Simulation summary

| compound | theory | remark | result |
|---|---|---|---|
| a-SiO2–Ta2O5 (74.2 mol% SiO2, 25.8 mol% Ta2O5) | a learned potential | - | density 4.108 g cm⁻³; atomic density (N) 62.924 atoms/nm³; average cation coordination number 4.489 |
| a-ZrO2-HfO2 (molar ratio 63:37) | r2SCAN+rVV10 | a learned potential made the glass | density 7.02 g cm⁻³ |
| amorphous As23Se61Te16 | r2SCAN+rVV10 | a learned potential made the glass | density 4.64 g cm⁻³ |
| a-Se60Ge30As10 | a learned potential | - | density 4.197 g cm⁻³; atomic density (N) 32.971 atoms/nm³; average coordination 2.708 |
| a-Ge28Sb19Te26Se27 (at.%) | r2SCAN+rVV10 | a learned potential made the glass | density 5.33 g cm⁻³ |
| amorphous Si86Mg14 oxynitride with 66% N | r2SCAN+rVV10 | a learned potential made the glass | density 2.878 g cm⁻³; elastic modulus 180.126 GPa; average cation coordination number 4.124; mean bond length ⟨d⟩ 1.783 Å; energy of formation from the elements -1.661 eV/atom |
| amorphous Zr78Si22 | DFT-r2SCAN | a learned potential made the glass | density 6.088 g cm⁻³; mean coordination number ⟨r⟩ 12.073; mean bond length ⟨d⟩ 3.113 Å; energy of formation from the elements -0.345 eV/atom |
| a-HfO2–SrO–La2O3 (55.4 mol% HfO2, 35.9 mol% SrO, 8.7 mol% La2O3) | r2SCAN+rVV10 | a learned potential made the glass | density 7.101 g cm⁻³; elastic modulus 84.412 GPa; average cation coordination number 6.239; mean bond length ⟨d⟩ 2.314 Å; energy of formation from the elements -3.597 eV/atom |
| a-HfO2–Lu2O3 (68.4 mol% HfO2, 31.6 mol% Lu2O3) | r2SCAN+rVV10 | a learned potential made the glass | density 9.336 g cm⁻³; elastic modulus 140.149 GPa; average cation coordination number 6.277; mean bond length ⟨d⟩ 2.169 Å; energy of formation from the elements -3.759 eV/atom |
| amorphous In78Al13Si9 oxide | r2SCAN+rVV10 | a learned potential made the glass | density 6.06 g cm⁻³ |
| a-As13Te15Se41S31 (at.%) | r2SCAN+rVV10 | a learned potential made the glass | density 3.99 g cm⁻³ |
| amorphous Al59Y29Hf12 oxide | r2SCAN+rVV10 | a learned potential made the glass | density 4.71 g cm⁻³ |
| amorphous Ni34Zr25Ti24P17 | DFT-r2SCAN | a learned potential made the glass | density 6.46 g cm⁻³ |
| a-Ge43Si21S36 (at.%) | r2SCAN+rVV10 | a learned potential made the glass | density 3.41 g cm⁻³ |
| Si₀.₅₉B₀.₃₂Al₀.₀₉OxNy glass (N/(N+O) = 0.06) | r2SCAN+rVV10 | a learned potential made the glass | density 2.163 g cm⁻³; elastic modulus 60.700 GPa; average cation coordination number 3.653; mean bond length ⟨d⟩ 1.575 Å; energy of formation from the elements -2.703 eV/atom |
| W60Ir40 amorphous alloy | DFT-r2SCAN | a learned potential made the glass | density 19.7 g cm⁻³ |
| a-Ge12Te49Se39 (at.%) | r2SCAN+rVV10 | a learned potential made the glass | density 5.008 g cm⁻³; elastic modulus 16.417 GPa; mean coordination number ⟨r⟩ 2.317; mean bond length ⟨d⟩ 2.578 Å; energy of formation from the elements 0.003 eV/atom |
| a-In2O3–WO3–Al2O3 (62.4 mol% In2O3, 29.1 mol% WO3, 8.5 mol% Al2O3) | r2SCAN+rVV10 | a learned potential made the glass | density 6.62 g cm⁻³ |
| amorphous B70Si22Na8 oxide | r2SCAN+rVV10 | a learned potential made the glass | density 2.10 g cm⁻³ |
| a-Ge36Te28S36 (at.%) | r2SCAN+rVV10 | a learned potential made the glass | density 4.113 g cm⁻³; elastic modulus 22.455 GPa; mean coordination number ⟨r⟩ 2.717; mean bond length ⟨d⟩ 2.426 Å; energy of formation from the elements -0.127 eV/atom |
| a-La0.56Si0.44O1.45N0.18 | a learned potential | - | density 4.909 g cm⁻³; atomic density (N) 67.095 atoms/nm³; average cation coordination number 5.830 |
| a-SnO2–Al2O3–In2O3 (83 mol% SnO2, 8.8 mol% Al2O3, 8.2 mol% In2O3) | r2SCAN+rVV10 | a learned potential made the glass | density 6.277 g cm⁻³; elastic modulus 134.325 GPa; average cation coordination number 5.742; mean bond length ⟨d⟩ 2.053 Å; energy of formation from the elements -1.932 eV/atom |
| a-Ge22As47Se31 (at.%) | r2SCAN+rVV10 | a learned potential made the glass | density 4.68 g cm⁻³ |
| a-Al2O3–Ta2O5–HfO2 (39.7 mol% Al2O3, 32.8 mol% Ta2O5, 27.6 mol% HfO2) | r2SCAN+rVV10 | a learned potential made the glass | density 6.47 g cm⁻³ |
| amorphous Zr70Ti30 oxide | r2SCAN+rVV10 | a learned potential made the glass | density 5.095 g cm⁻³; elastic modulus 144.249 GPa; average cation coordination number 6.350; mean bond length ⟨d⟩ 2.084 Å; energy of formation from the elements -3.558 eV/atom |
| a-SiO2–P2O5–Al2O3 (75.8 mol% SiO2, 15.5 mol% P2O5, 8.7 mol% Al2O3) | r2SCAN+rVV10 | a learned potential made the glass; the cells have voids | density 2.29 g cm⁻³ |
| a-Al0.79Hf0.21O0.7N0.6 | r2SCAN+rVV10 | a learned potential made the glass | density 4.95 g cm⁻³ |
| a-TiO2–La2O3–Al2O3 (68.4 mol% TiO2, 23.7 mol% La2O3, 7.9 mol% Al2O3) | r2SCAN+rVV10 | a learned potential made the glass | density 4.88 g cm⁻³ |
| a-SiO2–Al2O3–TiO2 (71.3 mol% SiO2, 17 mol% Al2O3, 11.7 mol% TiO2) | a learned potential | - | density 2.395 g cm⁻³; atomic density (N) 69.298 atoms/nm³; average cation coordination number 4.123 |
| amorphous Zr56Hf37La7 oxynitride with 35% N | r2SCAN+rVV10 | a learned potential made the glass | density 7.102 g cm⁻³; elastic modulus 139.280 GPa; average cation coordination number 6.032; mean bond length ⟨d⟩ 2.170 Å; energy of formation from the elements -2.944 eV/atom |
| amorphous Si58Mg34Ca8 oxynitride with 24% N | r2SCAN+rVV10 | a learned potential made the glass | density 2.764 g cm⁻³; elastic modulus 112.911 GPa; average cation coordination number 4.379; mean bond length ⟨d⟩ 1.889 Å; energy of formation from the elements -2.536 eV/atom |
| a-Sb47Se53 (at.%) | r2SCAN+rVV10 | a learned potential made the glass | density 5.34 g cm⁻³ |